Relaxed structures from a DFT study of these cases:
- (cyclopentadienyl)tris(dimethylamido)hafnium adsorbed on α-cristobalite SiO2(101) with 4.9 Si-H per nm²
- the reaction Si-H* + HfCp(NMe2)3 → Si-NMe2* + HfH(C5H5)(NMe2)2 (HfCp(NMe2)3 = (cyclopentadienyl)tris(dimethylamido)hafnium) on α-cristobalite SiO2(101) with 4.9 Si-H per nm²
- the reaction HfCp(NMe2)3 → Hf(C5H5)(NMe2)2* + NMe2* (opening one of the surface's Si-O bonds; HfCp(NMe2)3 = (cyclopentadienyl)tris(dimethylamido)hafnium) on α-cristobalite SiO2(101) with 4.9 Si-H per nm²

They can include metastable forms and reference structures, such as a clean host or a free molecule. Learned potentials proposed many of the starting structures, and made any amorphous part.

A slab (C2H21NO56Si32), relaxed in r2SCAN+rVV10 with the first 40 atoms held:
112
Lattice="12.8567 0 0 -2.0524 12.6918 0 0 0 30" pbc="T T F"
H 7.08 2.814 6
H 3.353 5.987 6
H -0.375 9.16 6
H 8.755 12.333 6
H 1.73 0.184 6.474
H 10.859 3.357 6.474
H 7.132 6.53 6.474
H 3.405 9.703 6.474
O 5.86 1.102 7.332
O 2.133 4.275 7.332
O 11.262 7.448 7.332
O 7.535 10.621 7.332
Si 6.589 2.542 7.355
Si 2.862 5.715 7.355
Si -0.866 8.888 7.355
Si 8.264 12.061 7.355
Si 2.254 0.294 7.843
O 9.266 0.518 7.774
Si 11.383 3.467 7.843
O 5.539 3.691 7.774
Si 7.656 6.64 7.843
O 1.812 6.864 7.774
Si 3.929 9.813 7.843
O 10.942 10.037 7.774
O 0 2.816 7.898
O 9.129 5.989 7.898
O 5.402 9.162 7.898
O 1.675 12.335 7.898
Si 5.232 0.017 8.345
O 2.383 1.84 8.29
Si 1.505 3.19 8.345
O 11.512 5.013 8.29
Si 10.634 6.363 8.345
O 7.785 8.186 8.29
Si 6.907 9.536 8.345
O 4.058 11.358 8.29
O 7.806 2.577 8.414
O 4.078 5.75 8.414
O 0.351 8.923 8.414
O 9.48 12.096 8.414
Si 9.103 1.717 8.849
Si 5.376 4.892 8.845
Si 1.649 8.065 8.845
Si 10.779 11.239 8.845
O 10.408 2.672 8.866
O 6.68 5.847 8.865
O 2.953 9.019 8.865
O -0.774 12.193 8.865
O 5.255 0.66 9.824
O 1.542 3.817 9.835
O 10.673 6.986 9.836
O 6.924 10.171 9.833
O 8.9 1.121 10.333
O 5.177 4.296 10.331
O 1.448 7.474 10.332
O 10.588 10.644 10.332
Si 4.742 0.389 11.325
O 0.259 2.095 11.326
Si 0.993 3.533 11.323
O 9.397 5.258 11.33
Si 10.131 6.696 11.327
Si 6.407 9.898 11.337
O 5.675 8.456 11.358
O 1.992 11.625 11.37
O -0.056 4.685 11.745
Si 9.52 1.253 11.821
O 3.671 1.52 11.753
Si 5.802 4.444 11.814
Si 2.078 7.614 11.814
O 9.082 7.846 11.752
Si -1.632 10.79 11.811
O 5.374 11.036 11.811
O 10.997 0.599 11.868
O 7.27 3.777 11.879
O 3.549 6.95 11.864
O -0.152 10.15 11.861
O 5.952 5.995 12.244
O 5.987 0.493 12.343
Si 12.497 0.989 12.336
O 9.669 2.806 12.256
Si 8.777 4.153 12.341
Si 5.049 7.335 12.342
O 2.229 9.159 12.261
O -1.508 12.34 12.257
O 2.202 3.578 12.396
O 11.343 6.743 12.397
O 7.654 9.934 12.369
Si 1.349 10.514 12.356
Si 3.512 2.726 12.827
O 4.819 3.677 12.84
Si -0.207 5.885 12.828
O 1.103 6.835 12.837
Si 8.942 9.061 12.818
O 10.264 9.992 12.835
O 8.563 0.475 12.855
Si 5.16 12.258 12.862
H 12.515 1.505 13.713
H 8.801 4.67 13.718
H 5.055 7.82 13.73
H 1.345 11.008 13.742
H 3.325 2.198 14.184
H -0.393 5.356 14.182
H 8.732 8.548 14.177
H 6.148 10.116 14.361
N 4.749 11.686 14.397
H 5.419 0.529 14.786
C 5.535 10.669 15.072
C 3.93 12.455 15.318
H 4.879 9.955 15.58
H 6.206 11.106 15.824
H 3.214 11.799 15.827
H 6.591 0.257 16.087

A slab (C11H39HfN3O56Si32), relaxed in r2SCAN+rVV10 with the first 40 atoms held:
142
Lattice="12.8567 0 0 -2.0524 12.6918 0 0 0 30" pbc="T T F"
H 7.08 2.814 6
H 3.353 5.987 6
H -0.375 9.16 6
H 8.755 12.333 6
H 1.73 0.184 6.474
H 10.859 3.357 6.474
H 7.132 6.53 6.474
H 3.405 9.703 6.474
O 5.86 1.102 7.332
O 2.133 4.275 7.332
O 11.262 7.448 7.332
O 7.535 10.621 7.332
Si 6.589 2.542 7.355
Si 2.862 5.715 7.355
Si -0.866 8.888 7.355
Si 8.264 12.061 7.355
Si 2.254 0.294 7.843
O 9.266 0.518 7.774
Si 11.383 3.467 7.843
O 5.539 3.691 7.774
Si 7.656 6.64 7.843
O 1.812 6.864 7.774
Si 3.929 9.813 7.843
O 10.942 10.037 7.774
O 0 2.816 7.898
O 9.129 5.989 7.898
O 5.402 9.162 7.898
O 1.675 12.335 7.898
Si 5.232 0.017 8.345
O 2.383 1.84 8.29
Si 1.505 3.19 8.345
O 11.512 5.013 8.29
Si 10.634 6.363 8.345
O 7.785 8.186 8.29
Si 6.907 9.536 8.345
O 4.058 11.358 8.29
O 7.806 2.577 8.414
O 4.078 5.75 8.414
O 0.351 8.923 8.414
O 9.48 12.096 8.414
Si 9.097 1.72 8.844
Si 1.646 8.067 8.84
Si 10.775 11.231 8.841
O 10.408 2.666 8.867
Si 5.367 4.881 8.869
O 6.678 5.835 8.86
O 2.952 9.018 8.865
O -0.779 12.191 8.869
O 5.292 0.625 9.845
O 10.714 7.058 9.804
O 7.032 10.229 9.8
O 1.525 3.777 9.858
O 8.829 1.154 10.332
O 1.421 7.485 10.329
O 10.563 10.563 10.296
O 5.145 4.316 10.376
O 5.551 8.586 11.109
Si 4.708 0.37 11.325
O 0.059 2.113 11.266
Si 0.91 3.498 11.325
O 9.621 5.238 11.251
Si 10.212 6.735 11.296
Si 6.411 9.939 11.25
O 1.827 11.666 11.302
O 7.39 3.914 11.637
O 3.784 1.609 11.745
O -0.052 4.731 11.728
O 9.067 7.779 11.747
O 5.425 11.135 11.669
Si 9.442 1.287 11.815
Si 5.914 4.572 11.79
O 3.563 7.024 11.802
Si 2.08 7.656 11.791
Si -1.731 10.738 11.796
O 10.862 0.535 11.852
O -0.24 10.137 11.933
O 6.058 6.186 11.978
Si 8.861 4.211 12.235
Si 5.082 7.454 12.159
O 2.188 9.21 12.227
O -1.691 12.298 12.169
Si 12.363 0.969 12.277
O 9.686 2.821 12.262
Si 1.275 10.546 12.334
O 11.421 6.85 12.366
O 7.551 9.818 12.388
O 5.862 0.296 12.456
O 2.047 3.381 12.478
Si -0.172 5.932 12.81
O 1.169 6.838 12.848
Si 8.87 8.981 12.819
O 10.163 9.95 12.823
Si 5.176 12.224 12.833
O 8.444 0.599 12.882
H 1.792 0.946 13.031
Si 2.794 2.004 12.97
N 5.234 3.963 13.239
H 3.605 5.299 13.426
H 5.172 7.987 13.53
H 6.681 2.461 13.588
H 8.819 4.781 13.592
H 12.355 1.481 13.657
H 1.35 11.066 13.71
C 4.406 4.874 14.027
C 6.136 3.23 14.13
H -0.392 5.403 14.163
H 8.68 8.458 14.176
H 5.058 11.594 14.154
O 3.378 2.049 14.454
H 4.996 5.688 14.476
H 6.859 3.894 14.628
H 3.943 4.312 14.838
H 5.542 2.745 14.902
H -0.835 11.08 14.876
H 0.704 0.052 15.139
H 5.159 0.086 15.42
C -0.905 11.874 15.633
H 1.862 4.361 15.819
H 6.592 0.999 15.906
H 0.066 2.388 16.012
H 1.136 10.217 16.087
N 0.393 12.19 16.194
C 5.72 0.453 16.291
Hf 3.048 1.44 16.322
H -1.611 11.525 16.404
C 1.809 3.636 16.617
C 0.865 2.584 16.713
C 0.98 11.024 16.819
H 4.036 12.262 16.831
N 4.888 1.294 17.142
H 1.943 11.266 17.268
H 0.33 10.62 17.61
C 2.685 3.538 17.718
C 1.147 1.845 17.888
H 6.496 2.423 17.903
H 3.53 4.181 17.915
H 0.609 0.977 18.237
C 5.646 1.819 18.251
C 2.278 2.427 18.503
H 6.058 1.01 18.872
H 5.023 2.447 18.886
H 2.749 2.081 19.41

A slab (C11H39HfN3O56Si32), relaxed in r2SCAN+rVV10 with the first 40 atoms held:
142
Lattice="12.8567 0 0 -2.0524 12.6918 0 0 0 30" pbc="T T F"
H 7.08 2.814 6
H 3.353 5.987 6
H -0.375 9.16 6
H 8.755 12.333 6
H 1.73 0.184 6.474
H 10.859 3.357 6.474
H 7.132 6.53 6.474
H 3.405 9.703 6.474
O 5.86 1.102 7.332
O 2.133 4.275 7.332
O 11.262 7.448 7.332
O 7.535 10.621 7.332
Si 6.589 2.542 7.355
Si 2.862 5.715 7.355
Si -0.866 8.888 7.355
Si 8.264 12.061 7.355
Si 2.254 0.295 7.843
O 9.267 0.518 7.774
Si 11.383 3.467 7.843
O 5.539 3.691 7.774
Si 7.656 6.64 7.843
O 1.812 6.864 7.774
Si 3.929 9.813 7.843
O 10.941 10.037 7.774
O 0 2.816 7.898
O 9.129 5.989 7.898
O 5.402 9.162 7.898
O 1.675 12.335 7.898
Si 5.232 0.017 8.345
O 2.383 1.84 8.29
Si 1.505 3.19 8.345
O 11.512 5.013 8.29
Si 10.634 6.363 8.345
O 7.785 8.186 8.29
Si 6.907 9.536 8.345
O 4.058 11.358 8.29
O 7.806 2.577 8.414
O 4.078 5.75 8.414
O 0.351 8.923 8.414
O 9.481 12.096 8.414
Si 9.104 1.72 8.844
Si 5.377 4.893 8.845
Si 1.649 8.065 8.845
Si 10.779 11.239 8.844
O 10.408 2.673 8.865
O 6.681 5.847 8.865
O 2.953 9.019 8.865
O -0.774 12.193 8.865
O 5.263 0.64 9.837
O 1.544 3.812 9.836
O 10.658 6.977 9.842
O 6.94 10.166 9.832
O 8.897 1.125 10.327
O 5.18 4.306 10.333
O 1.44 7.471 10.328
O 10.577 10.644 10.329
Si 4.697 0.361 11.321
O 0.211 2.109 11.311
Si 0.967 3.537 11.315
O 9.348 5.274 11.348
Si 10.1 6.705 11.332
O 5.632 8.438 11.296
Si 6.367 9.877 11.311
O 1.887 11.625 11.316
O 3.66 1.528 11.733
O -0.07 4.706 11.714
O 9.062 7.872 11.745
O 5.312 11.027 11.723
Si 9.499 1.266 11.819
Si 5.776 4.459 11.826
Si 2.049 7.622 11.817
Si -1.676 10.802 11.82
O 10.97 0.605 11.898
O 7.238 3.786 11.928
O 3.516 6.953 11.888
O -0.214 10.127 11.91
O 2.197 9.175 12.243
O -1.527 12.356 12.243
Si 12.477 1.003 12.337
O 9.637 2.816 12.262
O 5.92 6.008 12.27
Si 5.02 7.355 12.337
Si 1.298 10.518 12.343
O 5.896 0.38 12.404
O 2.16 3.557 12.407
Si 8.751 4.168 12.373
O 11.306 6.737 12.41
O 7.567 9.914 12.393
O 8.515 0.478 12.823
Si 3.483 2.717 12.823
O 4.772 3.696 12.834
Si -0.232 5.886 12.82
O 1.062 6.856 12.836
Si 8.887 9.077 12.819
O 10.182 10.045 12.835
Si 5.158 12.215 12.82
H 12.516 1.524 13.713
H 5.049 7.903 13.7
H 1.346 11.037 13.718
H 8.798 4.676 13.755
H 3.313 2.178 14.177
H -0.399 5.322 14.163
H 8.702 8.555 14.176
H 4.984 11.665 14.168
H 6.826 2.197 14.329
H 9.297 2.099 14.931
H 5.552 4.799 14.907
H 7.251 6.857 14.98
C 6.663 2.185 15.418
H 10.801 6.393 15.496
H 5.694 2.645 15.612
H 6.596 1.129 15.722
C 5.82 5.365 15.785
C 6.719 6.451 15.827
H 9.254 7.161 15.859
C 8.974 2.144 15.981
N 7.72 2.862 16.133
H 8.884 1.107 16.338
C 10.096 6.636 16.305
H 9.776 2.621 16.55
H 11.551 4.478 16.901
N 9.666 5.45 17.014
H 10.615 7.339 16.976
C 5.352 5.133 17.099
Hf 7.805 4.591 17.215
C 6.804 6.902 17.168
H 4.664 4.358 17.404
H 7.42 7.712 17.529
C 10.819 4.828 17.646
C 5.956 6.088 17.955
H 10.519 3.975 18.258
H 11.344 5.542 18.299
H 7.431 1.818 18.705
H 5.804 6.17 19.02
N 8 3.795 19.082
C 7.669 2.468 19.548
H 8.612 5.668 19.816
H 8.507 2.019 20.103
H 6.804 2.474 20.231
C 8.346 4.671 20.182
H 9.211 4.288 20.744
H 7.518 4.785 20.899
